Within PBEsol, Ta2W4Mo (R-3m, rhombohedral) is found to have a formation energy of -0.12 eV/atom.
Within r2SCAN-L, HfPdZnSi2 (I-4m2, tetragonal) is found to have a density of states within about 0.2 eV of the Fermi level of 0.271 states/eV per atom.
Within sX-LDA, InSbTe2Se (P21/m) is found to have a volume of 32.6 Å³/atom.
TaRhPt (P6_3/mmc, hexagonal) was studied in r2SCAN, where its resistivity times mean free path, ρλ (along c) equals 26.22 10⁻¹⁶ Ω m².
Ca3Tl3SeS2Cl3 (Cm, monoclinic) (ε_[100] = -2%, uniaxial) was studied in rVV10 (remark: without LO-TO splitting), where its highest zone-center phonon frequency equals 248 cm-1.
Within PBEsol, Mo2ZnC (P-6m2) is found to have a phonon-limited resistivity at 300 K of 32.0 μΩ cm.
BaYO2Cl (P4mm, tetragonal) was studied in PBEsol, where its static dielectric constant equals 8.8.
FePtNi2 (F222, orthorhombic) was studied in r2SCAN, where its lattice constant a equals 5.186 Å, its lattice constant b equals 5.187 Å, its lattice constant c equals 7.285 Å, its density equals 12.48 g/cm³, its mean distance to the nearest neighbour equals 2.584 Å and its mean distance from Fe to its 12 nearest neighbours equals 2.587 Å.
Within HSE06, hexagonal WC (P-6m2) (+3% biaxial strain in the (11-20) plane) is found to have a density of states within about 0.2 eV of the Fermi level of 0.085 states/eV per atom, an energy relative to the unstrained cell of 54.17 meV/atom and a mean in-plane stress, positive in tension of 26.90 GPa.
Within HISS, BaSrSe2O6 (R-3, rhombohedral) is found to have a mean electron effective mass of 2.23 m_e.
Na3MnH6 (R-3) was studied in CHGNet 0.3.0 (machine-learned potential), where its volume equals 10.5 Å³/atom.
Within HSE06, LaPt4Al3 (R-3m) (+0.75% biaxial strain in the (11-20) plane) is found to have a lowest optical phonon at the zone centre (negative if imaginary) of 65.71 cm⁻¹.
Within HSE06+BSE, KAgTiF6 (P312) is found to have a binding energy of the lowest direct exciton of 2.438 eV and an energy of the lowest bright exciton of 2.199 eV.
Within PBEsol, LaY4Cd (P4/mmm, tetragonal) is found to have a resistivity times mean free path, ρλ (in the basal plane) of 13.38 10⁻¹⁶ Ω m², a resistivity times mean free path, ρλ (along c) of 32.98 10⁻¹⁶ Ω m², a Poisson's ratio (Hill average) of 0.270, a longitudinal speed of sound in a polycrystal of 3.619 km/s, a transverse speed of sound in a polycrystal of 2.032 km/s and an elastic Debye temperature of 217.3 K.
Within r2SCAN, Ti4InC2P (P-6m2, hexagonal) is found to have a resistivity from phonons at 300 K (in the basal plane) of 17.43 μΩ cm, a resistivity from phonons at 300 K (along c) of 57.29 μΩ cm, an electron-phonon coupling constant λ of 0.321 and an electrons' mean free path at 300 K of 7.042 nm.
NaGeCl3 (R3c, rhombohedral) (+2.25% biaxial strain parallel to (0001)) was studied in r2SCAN, where its lowest optical phonon at the zone centre (negative if imaginary) equals 39.77 cm⁻¹, its mean electronic relative permittivity equals 2.631, its long-wavelength refractive index (mean over directions) equals 1.622 and its birefringence (extraordinary less ordinary index) equals -0.039.